## c-Si, vacancy–F defect pair (Va(Si)–Fᵢ), charge -1, spin 1, about C3v symmetry, nucleus: Si with 4 Si at 2.36 to 2.37 Å, 3.91 Å from the atom with the most spin, mean of 6 alike
HSE06 hybrid DFT results
remark: the isotropic part lacks core polarization
weakest principal silicon-29 hyperfine coupling: -10.9 MHz
intermediate-magnitude principal value of the ²⁹Si hyperfine tensor: -11.3 MHz
largest-magnitude principal value of the ²⁹Si hyperfine tensor: -16.0 MHz

## clean NiAl(110), surface Al atom (bonded to 6 Ni and 4 Al, and to O of the adsorbate; level with the adsorbate-free surface's top heavy atom; one of 2 alike) beside intact adsorbed OH, at a coverage of 1.08/nm²
PBEsol ΔSCF on r2SCAN+rVV10 geometries results
remark: its lab check passed, but had no case like this; its calibration, in a metal, may not carry over
Al 2p3/2 binding energy (referenced to the Fermi level, calibrated to one measured line): 72.92 eV

## TaSi₂ (P6₂22), vacancy-assisted Ti migration, on the Ta sublattice, in a pair with one Ta vacancy
RPBE on r2SCAN geometries results
remark: not checked against measurements
impurity–vacancy binding energy (positive if attractive): 0.01 eV

## TiC (Fm-3m), randomly placed Cl atoms on C sites, 2.9 per 100 lattice sites, or 6% of the C sites
DFT (PBEsol) results
root-mean-square displacement of atoms from their ideal lattice positions: 0.09 Å
largest principal strain against the perfect crystal at equal volume (in any cell, uncertain by up to 2 points): 0.1 %

## Rh thermal ALD on Rh(111) with Rh(C₂H₄)₂(acac) as precursor and CH₃CH₂OH as co-reactant, doses: 10 Pa for 2 s then 100 Pa for 10 s, with 5 s purges, acac: acetylacetonate
a mean-field microkinetic model on r2SCAN+rVV10//rev-vdW-DF2 (worse than guessing on published processes) results
remark: this model missed its lab check; the model has no sink for the precursor's carbon, so any that stays limits growth; saturation is unsure, as dense layers rebuild the surface; the slab's lower magnetic state isn't used; no growth of Rh, with solid C favoured; that may be false, as this functional puts deposition too far uphill
net growth per cycle (GPC) of Rh at 100 °C: 0.00 atoms/nm²
net growth per cycle (GPC) of Rh at 200 °C: 0.00 atoms/nm²
net growth per cycle (GPC) of Rh at 300 °C: 0.0060 atoms/nm²
net growth per cycle (GPC) of Rh at 400 °C: 0.069 atoms/nm²

## gaseous Co(iPr-dad)2, 10 Pa in 100 Pa of N2, iPr-dad: 1,4-diisopropyl-1,4-diazabutadiene
unimolecular rate theory on ωB97M(2)//PBE0-D3(BJ) results
remark: the same calculation in ωB97M-V missed its lab check on main-group rates; faster routes may be missing
log10(k_max / s⁻¹) for total one-step unimolecular decomposition at 100 °C, with k_max an upper bound: -11.5
log10(k_max / s⁻¹) for total one-step unimolecular decomposition at 200 °C, with k_max an upper bound: -4.8
log10(k_max / s⁻¹) for total one-step unimolecular decomposition at 300 °C, with k_max an upper bound: -0.5
log10(k_max / s⁻¹) for total one-step unimolecular decomposition at 400 °C, with k_max an upper bound: 2.5
temperature at which the maximum estimate of the total one-step unimolecular dissociation rate reaches 0.01 s⁻¹: 260 °C

## CH₂CCC/Ru(0001) adsorption system
rev-vdW-DF2 results
shortest C-Ru distance (adsorbate C, surface Ru): 2.00 Å
maximum C-C bond length within the adsorbate: 1.44 Å
maximum C–H bond distance in the adsorbate: 1.10 Å

## the Σ3 (774)/(558)[1-10] asymmetric tilt grain boundary in bcc W
r2SCAN meta-GGA results
minimum W-W distance: 2.49 Å

## a-InGaZnO₄ with an OH site density of 6.9 sites/nm², reaction [C4H9S]* + HfCl4 → Cl* + [C4H9S]HfCl3 at a full inhibitor layer of butanethiol (bound by BuSH + OH* → C4H9S* + H2O; 5.2 per nm²), A = 1.16 nm² per cell
optB88-vdW//r2SCAN+rVV10 results
remark: not checked against measurements; in the adsorbed product the ligand only bridges to the surface; one patch of a glass that a learned potential made; the slab has a lower form
reaction energy from the separated reactants to the adsorbed products: -0.97 eV

## MoSi2 (I4/mmm), free-standing 0.68 nm thick (110) film, 3 atomic layers, with 5.6 F atoms/nm² adsorbed in an ordered layer on the top face, 300 K, current along [1-10]
r2SCAN meta-GGA results
remark: not checked against measurements
ballistic conductance per unit width: 3.72 G₀/nm
Sharvin conductance per unit cross section GSh/A: 0.425 ×10¹⁵ S/m²
area-normalized ballistic conductance relative to bulk: 3.77
conductivity normalised by its bulk value at the same constant τ: 2.67
ballistic conductance normalized to the clean-film value in the same crystallographic direction: 0.651

## gas-phase reaction MoOCl4 + Si(NH2)(OSiH3)3 → MoO(NHSi(OSiH3)3)Cl3 + HCl, second reactant: a molecular model of an amino group on oxide; surface modeled: silicon oxynitride
PW6B95-D3(BJ)//ωB97X-D3(BJ) results
remark: not checked against measurements; the new group bends back onto the metal, which a surface may not allow
ΔH of reaction at 298 K: -28.2 kJ mol⁻¹

## polar orthorhombic (Pca21) ZrO₂ with Te on 6.25% of the cation sites, zero stress, single Zr₃₀Te₂O₆₄ SQS cell, homogeneous polarization switching with polar and spacer layers interchanged
HSE06 on r2SCAN+rVV10 geometries results
remark: the band's highest image may be no saddle; another path to the same state is lower
calculated band gap (at the transition state): 4.3 eV

## CH₃CCHC on Al/Ir-terminated IrAl(110)
r2SCAN+rVV10//rev-vdW-DF2 results
remark: the same calculation in rev-vdW-DF2 missed its lab check
formation energy referenced to gas-phase CH₄ and H₂: 5.05 eV

## bare Mo(110), MoCl5 adsorbed on a full inhibitor layer of benzotriazole (bound by benzotriazole → C6H5N3*; 2.0 per nm²), 1.54 nm² cell
transition-state theory on r2SCAN+rVV10 results
remark: not checked against measurements; the inhibitors move aside, over an unknown barrier; with estimated vibrations
Arrhenius activation energy of molecular desorption at 400 °C: 3.76 eV
log10(A_des / s⁻¹) for molecular desorption at 400 °C: 18.1
log10 of the first-order rate constant for molecular desorption in s⁻¹ at 250 °C: -18.2
log10 of the first-order rate constant for molecular desorption in s⁻¹ at 400 °C: -10.1
log10 of the first-order rate constant for molecular desorption in s⁻¹ at 550 °C: -5.0

## Ta₂O₅ in the amorphous state, reaction Ta-O + NH3 → Ta-NH2 + H-O of one molecule with one Ta-O bond, scission of a representative 2.02 Å bond, with 6 O around the attacked tantalum and 2 Ta subtending 167° at the leaving oxygen
rev-vdW-DF2 on r2SCAN+rVV10 geometries results
remark: the same calculation in r2SCAN+rVV10 missed its lab check on reaction energies; a learned potential made the glass; other bonds change too; the search is unsure in glasses with a metal; the attacked bond doesn't fully break
reaction energy relative to the gas-phase molecule and the pristine glass (negative = exothermic): 0.86 eV

## CH₃O* → HCHO* + H* on the Mo/N-terminated β-Mo₂N(001) surface
optB88-vdW//rev-vdW-DF2 results
remark: not checked against measurements
reaction energy at infinite separation of the adsorbed species: -0.25 eV

## substitutional Zr at the N site in a freestanding β-ZrNCl monolayer
rev-vdW-DF2 results
remark: a further charge may be stable
stable charge state at midgap Fermi level: 1 e

## LaZnGa (P63/mmc), r2SCAN structure
HSE06 + Boltzmann transport with a constant mean free path results
remark: the same calculation in r2SCAN missed its lab check; the mean Hall coefficient's sign depends on the scattering that is assumed
low-field Hall coefficient R0 for H ∥ a at T = 295 K: 2.14 ×10⁻¹⁰ m³/C
low-field ordinary Hall coefficient RH at 295 K for B ∥ c: 0.924 ×10⁻¹⁰ m³/C
orientationally averaged weak-field ordinary Hall coefficient at 295 K: 1.73 ×10⁻¹⁰ m³/C

## the gas-phase ion-pair formation e⁻ + HCNH → HNC⁺ + H⁻ + e⁻, parent molecule: iminomethyl radical
B2GP-PLYP-D3(BJ)//ωB97X-D3(BJ) results
remark: not checked against measurements
0 K thermochemical limit for the reaction: 12.89 eV

## Li₂AuIn (F4̄3m), r²SCAN geometry
DFT (PBEsol) results
resistivity–mean free path product, constant-λ approximation: 9.85 ×10⁻¹⁶ Ω m²

## the reaction 3 Rh(CH2CHCH2)(CO)2(g) + 4 SiH4(g) → Rh3Si4(s) + 3 CH3CHCH2(g) + 6 CO(g) + 13/2 H2(g)
ωB97M(2) with measured sublimation enthalpies and rev-vdW-DF2's formation energy of the solid results
remark: the same calculation in ωB97M-V missed its lab check
reaction enthalpy ΔH at T = 298 K: -5.08 eV

## gas-phase reaction Zr(NiPr2)(OMe)3 → Zr(OMe)3 + NiPr2
a collision-limit estimate on ωB97M-V//PBE0-D3(BJ) results
remark: not checked against measurements
maximum possible log10 k∞ at 200 °C, k∞ in s⁻¹: -19.1
maximum possible log10 k∞ at 300 °C, k∞ in s⁻¹: -12.2
maximum possible log10 k∞ at 400 °C, k∞ in s⁻¹: -7.3

## HfO₂ on (001)-oriented Si, model's 3 O atoms bonded to two Si and one Hf in the amorphous HfO2 in a stack
PBEsol on HSE06 geometries results
remark: atoms' shifts narrowly missed their lab check; one small model of the interface
avg. initial-state O 1s CLS vs. mean BE in the a-HfO₂ interior: 1.28 eV
minimum O 1s binding energy shift without final-state screening, measured from the average line inside the amorphous HfO₂: 1.05 eV
maximum initial-state O 1s binding energy minus the corresponding average inside the amorphous HfO₂: 1.63 eV

## polar Pca2₁ ZrO₂ containing Ca on 3.12% of cation sites together with compensating O-site vacancies on 1.56% of O sites, εxx = εyy = -1% referred to the polar phase's (111) plane, this phase's own lowest-energy orientation, one SQS realization, Zr₃₁CaO₆₃
HSE06 on r2SCAN+rVV10 geometries results
remark: not checked against measurements
highest occupied electronic level measured from that of the polar Pca2_1 film, with energies lined up at the anions: 0.00 eV
conduction band minimum relative to that of the polar Pca21 film (aligned at the anions): 0.00 eV

## polar orthorhombic (Pca21) HfO2 with Al on 6.25% of the cation sites, compensating vacancies on 1.56% of the O sites and uncompensated vacancies on 1.56% of the O sites, stress-free, one quasi-random Hf30Al2O62 cell
r2SCAN+rVV10 results
mass density ρ: 10.171 g cm⁻³
effective frequency of the polar lattice vibrations: 298 cm^-1

## adsorbed Al(N(CH₃)₂)F on Al₃Ta(110) with Al termination
RPBE//rev-vdW-DF2 results
remark: the same calculation in rev-vdW-DF2 missed its lab check
E_form (ref. Al(s), CH₄(g), NH₃(g), HF(g), H₂(g)): 0.01 eV

## atomic H adsorbed on bare Ti(0001), coverage 0.84 per nm²
r2SCAN+rVV10 results
remark: the slab's magnetism is unchecked; the slab's magnetism is probably much exaggerated; some Bader basins are ill defined
net atoms-in-molecules (Bader) charge on the adsorbate: -0.71 e

## Co (P6₃/mmc), cleavage through a sheet of Li on Co sites in the (0001) plane, Li areal density 4.78 nm⁻², i.e. 1 per 4 in-plane primitive cells, uncharged cell, interlayer spacing 1.98 Å at the cut
DFT (PBEsol) results
remark: not checked against measurements
change in rigid work of separation per Li atom relative to the pure crystal: -0.52 eV
ideal cleavage strength (rigid separation): 32.6 GPa
relative shift of the maximum traction from the pure-crystal value: -10.3 %

## slab model of the antipolar orthorhombic Pbca HfO₂ (100) surface (free-standing, 6 cation layers), 2 adsorbed H₂O per face per 26 Å² surface unit cell, indices based on a 10.0 × 5.2 × 5.0 Å unit cell
LDA on r2SCAN+rVV10 geometries results
remark: not checked against measurements; sensitive to the arrangement of H
magnitude of the vacuum-level offset between the two faces: 0.00 eV

## clean Cu(111) surface, reaction Ru(tmm)(CO)3 → Ru(tmm)(CO)2* + CO* (Ru(tmm)(CO)3 = tricarbonyl(trimethylenemethane)ruthenium) at a full inhibitor layer of methanethiol (bound by MeSH → CH3S* + ½ H2; 6.1 per nm²), less one molecule per cell,, A = 1.48 nm² per cell
rev-vdW-DF2//r2SCAN+rVV10 results
remark: not checked against measurements; a spectator ligand has slipped on or left its metal; the inhibitors move aside, over an unknown barrier
reaction energy from the separated reactants to the adsorbed products: 1.03 eV

## CHCHC(ads) → CHC(ads) + CH(ads) on NiSi₂(111) with Si termination
r2SCAN+rVV10//rev-vdW-DF2 results
remark: not checked against measurements
reaction energy at infinite separation of the adsorbed species: 1.66 eV

## gas-phase dissociative ionization e⁻ + Si(NMe2)3(OMe) → Si(NMe2)2(OMe)⁺ + NMe2 + 2 e⁻
B2GP-PLYP-D3(BJ)//ωB97X-D3(BJ) results
remark: not checked against measurements
0 K thermochemical limit for the reaction: 9.47 eV